W4S3Se5 [Cm], Cm order with 45% unlike pairs by GFN1-xTB (tight binding) -> volume per atom 18.1 Å3/atom
Fe2Pd3Ag3 intermetallic [P4mm] by SevenNet-l3i5 (machine-learned potential) -> K_0 118 GPa